Computed values

## bare m-ZrO2(-111) surface, N atom (in C2H6N; bonded to 2 C, and to Zr of the surface) of reacted Zr(NMe2)4 (split into C6H18N3Zr (on O and Zr) and C2H6N (on Zr)), areal coverage of 0.75 per square nanometer
r2SCAN ΔSCF on r2SCAN+rVV10 geometries results
remark: not checked against measurements; other products may be lower
N 1s core-level shift relative to N bonded to 2 C and Zr in gas-phase Zr(NMe2)4: -0.66 eV
N 1s initial-state CLS (vs. N bonded to 2 C and Zr in gas-phase TDMAZr): 0.43 eV
final-state (screening) part of the N 1s shift (relative to N bonded to 2 C and Zr in gaseous Zr(NMe2)4): -1.09 eV

## a-InGaZnO4 at a low density of 5.24 g/cm³, O atom (bonded to 1 In and 2 Ga at 1.83 to 2.12 Å), melt-quench model no. 5, without defects
HSE06 on r2SCAN geometries results
remark: such values missed their lab check; a learned potential made the glass
C_Q(¹⁷O): 5.47 MHz

## clean (110)-oriented RuAl surface, C atom (bonded to 3 H and Al) of intact adsorbed AlMe2(OiPr), areal coverage of 1.00 per square nanometer
r2SCAN+rVV10 results
remark: at best metastable, as a reacted form is lower
distance from C to its nearest bonded H neighbour: 1.09 Å
largest bond length d(C–H): 1.10 Å
bond distance R(C–Al): 1.96 Å
height above the topmost non-hydrogen atom of the adsorbate-free surface: 3.7 Å

## the second transition state in the aqueous cleavage of the Al-F bond of [AlF(H2O)4-F]⁺ by F⁻, 3 further explicit waters, etchant at 1 mol/L, a path on which the metal first binds the new group; at this point: Al-F breaks
B3LYP-D4/C-PCM results
length of the Al–F bond to the leaving group: 2.791 Å
imaginary frequency magnitude: 106 cm^-1